Ca6MgZn5 (Cmmm) by r2SCAN → bulk modulus 34 GPa
C16H14S4 (P21/c) by r²SCAN+rVV10 → mean Bader basin volume (C) 10.6 Å³, mean Bader basin volume (H) 6.2 Å³, mean Bader basin volume (S) 28.0 Å³
Gd2(CO3)3 (I213) by r2SCAN → magnetisation 0.83 T
MnSnF6 (R-3) by HSE06 → calculated least direct gap 4.07 eV, calculated band gap with spin-orbit coupling 4.07 eV
La4Bi2PS (Imma) by r²SCAN+rVV10 → mean Bader basin volume (La) 23.9 Å³, mean Bader basin volume (Bi) 44.0 Å³, mean Bader basin volume (P) 34.1 Å³, mean Bader basin volume (S) 31.1 Å³
VW4Mo (C2/m) by r2SCAN → mean Bader basin volume (V) 10.2 Å³, mean Bader basin volume (W) 16.8 Å³, mean Bader basin volume (Mo) 14.9 Å³
BeSnAsP (Cc) by r2SCAN → bulk over shear modulus 1.44, longitudinal sound speed 5.53 km/s, transverse sound speed 3.32 km/s, mean sound speed 3.67 km/s, Debye temperature 396 K, minimum lattice thermal conductivity 0.89 W/(m K)
ZrSnS2 (P63/mmc) by r2SCAN → mean Bader charge (Zr) 1.89 e, mean Bader charge (Sn) 0.45 e, mean Bader charge (S) -1.17 e
CaNiAs2 (Cmcm) by r2SCAN → states at the Fermi level 0.36 per eV per atom
Y5Au2In (I4/mcm) by r2SCAN → energy of formation -0.68 eV per atom
CaVB4 (P6/mmm) by r2SCAN → electrons per atom (filled shells, V 3d) 3.8, band centre from the Fermi level (filled shells, V 3d) -2.95 eV, electrons per atom (filled shells, B 2p) 2.7, band centre from the Fermi level (filled shells, B 2p) -4.46 eV
Au8GaAl2 (C2/m) by r2SCAN → resistivity times mean free path along worst axis 20.7 ×10⁻¹⁶ Ω m²